| Formula | Case | Theory | Largest phosphorus–rhodium–phosphorus bond angle [degrees] |
|---|---|---|---|
| gaseous RhH(PF3)3 | name: hydridotris(trifluorophosphine)rhodium | ωB97X-D3(BJ) | 156 |